crystal, symmetry, system, theory, remark, result
Si, -, "tin–vacancy pair (SnSi–VSi), ground-state structure at each charge state q", DD-r²SCAN, the spin is unsure, "relaxation volume in charge state 0 -10.4 Å³; dE_f/dε for biaxial strain in the (001) plane, tension positive, q = 0 81 meV/%; minimum ∂E_form/∂ε over orientations, uniaxial tension along [110] with lateral relaxation, charge state 0 -26 meV/%; strain sensitivity of the defect formation energy under [110] uniaxial tensile stress, signed maximum over orientations (q = 0) 102 meV/%"
the reaction SiBr3* → SiBr2* + Br* on Si-terminated Mo3Si(110), -, -, r²SCAN+rVV10//rev-vdW-DF2, not checked against measurements, reaction energy at infinite separation of the adsorbed species -0.02 eV
low-density a-InGaZnO4 (ρ = 5.24 g/cm³), -, "O atom (neighbours Ga at 1.87 Å (which has 4 O), Zn at 1.88 Å (4 O), In at 2.07 Å (3 O); 3.45 Å from the defect) at an O vacancy holding one H (charge 0; as H on metal; the missing O was bonded to 2 Ga and 2 Zn; nearest metals Ga at 1.7 Å, Zn at 2.5 Å, Ga at 2.9 Å, In at 3.3 Å and Zn at 3.5 Å)", LAK on r²SCAN geometries, not checked against measurements; a learned potential made the glass; this form is never the stable one in HSE06, A_iso(¹⁷O) -50.2 MHz; oxygen-17 principal hyperfine parameter A of smallest magnitude -41.0 MHz; intermediate-magnitude principal value of the ¹⁷O hyperfine tensor -41.2 MHz; largest-magnitude principal component of the oxygen-17 hyperfine interaction -68.6 MHz
"amorphous multicomponent oxide with In, Ga and Zn cations in a mole ratio of 2:2:1", -, "O atom (bonded to 2 In, 1 Ga and 1 Zn; 3.12 Å from the defect) at interstitial H (charge -1; as a hydroxyl; nearest metals Ga at 2.3 Å, In at 2.6 Å, In at 2.7 Å, Ga at 2.7 Å and In at 2.9 Å)", DFT (r2SCAN), "not checked against measurements; a learned potential made the glass; the structure isn't a minimum in HSE06; metals trap two of the electrons, and in HSE06 such forms are almost never as stable as charge +1; without the cell's charged background, about 0.2 eV higher per unit of positive charge; with the core hole its sign may differ", "initial-state oxygen 1s core-electron binding energy minus its mean value in the film without defects -0.28 eV; initial-state contribution to the O 1s binding energy shift, referenced to the same atom with no defect present 0.10 eV"
HfN, Fm-3m, "vacancy-mediated cobalt diffusion, on the N sublattice, in a pair with one N vacancy", RPBE on r²SCAN geometries, the same calculation in r2SCAN missed its lab check, activation energy of diffusion at a fixed vacancy concentration 2.70 eV
gaseous GaH2(NH3), -, name: amminedihydridogallium, ωB97M-V//ωB97X-D3(BJ), -, Ga 4p character of the added electron's orbital in the dissociated anion 54 %; Ga 4s character of the added electron's orbital in the dissociated anion 25 %; H 1s character of the added electron's orbital in the dissociated anion 18 %; RMS radius of the excess-electron orbital in the fragmented anion 2.0 Å
W, Im-3m, "random distribution of interstitial oxygen, 6.0 defects per 100 lattice sites", DFT (PBEsol), -, shortest O–O distance 2.25 Å; smallest separation between any oxygen atom and its nearest tungsten neighbour 1.93 Å; shortest W–W distance 2.47 Å
gas-phase fragmentation of the ReOF⁻ anion to ReF⁻ and atomic oxygen, -, -, ωB97M-V//ωB97X-D3(BJ), not checked against measurements, ΔE_diss(0 K) 7.52 eV
"amorphous multicomponent oxide with In, Ga and Zn cations in a mole ratio of 2:1:3", -, "O atom (bonded to 2 In and 2 Zn; 3.01 Å from the defect) at an O vacancy holding one H (charge -1; as H on metal; the missing O was bonded to 2 In and 2 Zn; nearest metals Zn at 1.9 Å, In at 1.9 Å, Zn at 2.3 Å, In at 2.6 Å and Zn at 3.7 Å)", LAK on r²SCAN geometries, "such values missed their lab check; a learned potential made the glass; it may ionize in a larger cell; metals trap two of the electrons, and in HSE06 such forms are almost never as stable as charge +1; the sign means little, as η is near 1", ¹⁷O C_Q -2.02 MHz
β-Si3N4, P63/m, "C on N's site next to interstitial H, charge -1, spin 1/2, on the N site with 3 Si at a mean 1.74 Å, about Cs symmetry, nucleus: N with 3 Si at 1.71 to 1.74 Å, 1.74 Å from the atom with the most spin, mean of 2 alike, the higher in isotropic coupling's size of 2 such", r²SCAN on HSE06 geometries, this charge is never the stable one; in a test radical the isotropic part was over 25% off the all-electron value, isotropic part of the nitrogen-14 hyperfine tensor 44.9 MHz; ¹⁴N anisotropic hyperfine constant b (A∥ = a + 2b) 1.61 MHz
"hydroxylated bixbyite Y2O3(111) with a bridging OH coverage of 3.1 per nm², in which 3.1 OH per nm² have been replaced by Cl", -, "reaction OH(surface) + 1/2 Cl2(g) → Cl(surface) + 1/2 O2(g) + 1/2 H2(g), 1.94 nm² surface cell", rev-vdW-DF2//r²SCAN+rVV10, not checked against measurements, mean ΔE_rxn from zero up to this coverage 0.91 eV
unsupported 5-cation-layer ZrO2 (101) slab cleaved from the tetragonal P42/nmc phase, -, "NH3 adsorbed on both surfaces at 1 per 45 Å² each, indexed to lattice parameters 3.6, 3.6 and 5.2 Å", r²SCAN+rVV10, not checked against measurements, "surface energy per unit area (mean of both faces, relative to the crystal and free NH3 at 0 K) 1.0 J/m^2; energy with respect to the bulk monoclinic (P21/c) phase and isolated NH3 at 0 K 344.6 meV per cation; polymorph energy of the bulk from which the slab was cut, measured from the monoclinic (P21/c) bulk 60.9 meV per cation; binding energy per adsorbed NH3 relative to the pristine film (negative for favorable binding) -1.309 eV"